Ga4ScHf in Pmmm (1/1 SL) was studied in r2SCAN, where its mean interatomic distance between hafnium and its 14 nearest neighbouring atoms equals 2.999 Å.